Compound & Symmetry & Case & Theory & Remark & Result \\
\hline
YLiSTe & R-3m & - & r2SCAN meta-GGA & - & E$_{form}$ -1.8 eV atom⁻¹ \\
ordered Ga$_{0.5}$Al$_{0.5}$BP$_2$ & Amm2 & ε$_{biax}$ = -1% in the (001) plane & revM06 & - & theoretical smallest valence-to-conduction band gap at the same k-point 2.728 eV; strain energy 2.448 meV/atom; mean in-plane stress (negative in compression) -2.382 GPa \\
iron palladium & I4$_1$/amd & ε$_{biax}$ = -0.5% in the (001) plane & OFR2 & - & V/N 13 A^3/atom \\
Ge$_4$As$_7$N & R3 & - & GGA-PBEsol & - & lowest zone-centre optic mode frequency (negative when imaginary) 42.45 cm^-1 \\
VMo$_2$CrO$_6$ & R3 & - & r2SCAN+rVV10 & - & E$_{form}$ -2.0 eV atom⁻¹ \\
TiSnS2Te2 & P3m1 & - & PBEsol+SOC & - & density of states within about 0.2 eV of the Fermi energy 0.301 states/eV per atom \\
Sr$_3$SSe$_2$ & Immm & - & PBEsol+D3 & - & V/N 28 A^3/atom \\
CaFe2Si2 & I4/mmm & -2% uniaxial strain along [100] & HSE06 hybrid DFT & doubtful & V/N 17 A^3/atom \\
ScPd4InGa2 & P4/mmm & - & GGA-PBEsol & - & V/N 16 A^3/atom \\
Sr$_2$AgZn & Amm2 & - & LDA (VWN) & - & density of states within about 0.2 eV of the Fermi energy 0.652 states/eV per atom; mean carrier speed at the Fermi energy 4.421 10⁵ m/s \\
Hg$_3$MoN$_4$ & Pmn2$_1$ & - & r2SCAN meta-GGA & - & reciprocal of the direction-averaged inverse hole effective mass 1.247 mₑ \\
MgCuP & P6$_3$mc & - & DFT-LDA & - & C13 56.42 GPa; C33 136.3 GPa; C44 53.04 GPa; ν (Hill average) 0.306; polycrystalline longitudinal elastic wave velocity v$_l$ 5.985 km/s; transverse wave speed c$_T$ in a polycrystalline solid 3.164 km/s \\